First-principles data

compound	symmetry	system	measured	theory	remark	result
Heusler TiCo2Sn	Fm-3m, #225	-	saturation moment per atom = 0.49 μB (full Heusler)	DFT-r2SCAN	-	net moment 0.5 μB/atom
In5P2Sb3	Imm2, #44	-	-	PET-MAD-S 1.6 (machine-learned potential)	-	volume 31 Å³/atom
AuIn	P4/mmm, #123	+3% axial strain in the [001] direction	-	MACE-MPA-0 (machine-learned potential)	-	volume 21 Å³/atom
GeSn3C6	Cm, #8	-	-	DFT-PBE	-	density 4.944 g/cm³; mean distance to the nearest neighbour 1.778 Å; lattice constant a 20.53 Å; lattice constant b 2.663 Å; lattice constant c 6.205 Å; β of the conventional cell 97.35 °
B1 calcium telluride	-	-	-	WC	-	computed smallest direct gap 2.513 eV
Hf2Ti2S4TeSe3	-	2D sheet	-	DFT-HSE06	doubtful	electron affinity 5.1 eV
Fe6PtCo	P4/mmm, #123	biaxially strained by -1.5% in the (110) plane	-	DFT-PBEsol	-	computed band gap 0.0 eV
Al4SbP3	P-43m, #215	-	-	DFT-r2SCAN	-	volume 23 Å³/atom
BaSb2O6	P-31m	+1.6% biaxial strain in the (0001) plane, other dimensions held	-	DFT-PBEsol	-	computed band gap 2.7 eV
CSi2O6	C2	-	-	DFT-PBEsol	-	mean electron mass 0.53 m_e
MoOS	F-43m	-	-	DFT (LDA)	-	net moment 0.7 μB/atom
SnCd2Se2Te	P3m1, #156	at 1.5 GPa	-	DFT-PBEsol	-	density of states within about 0.2 eV of the Fermi level 0.149 states/eV per atom
InAlPSb	Pmm2	on the lattice of InGaPSb	-	DFT (LDA)	-	computed band gap 0.3 eV
FeCoF4	Cmmm, #65	-	-	SevenNet-0 (machine-learned potential)	without LO-TO splitting	top optical phonon 454 cm-1
Li2Sn2C3	R3m, #160	biaxially strained by +0.8% in the (0001) plane	-	DFT-PBEsol	-	lattice constant a 3.521 Å; lattice constant c 27.45 Å; density 4.857 g/cm³; mean distance to the nearest neighbour 2.163 Å; shortest distance from Li to its first shell of neighbours 2.150 Å; longest distance from Li to its first shell of neighbours 2.455 Å
rhombohedral Sb	R-3m	+2.4% uniaxial strain along [0001]	unstrained Sb (rhombohedral, R-3m): a = 4.307, c = 11.273 Å (hexagonal axes)	DFT-PBE	doubtful	lattice constant c 11.73 Å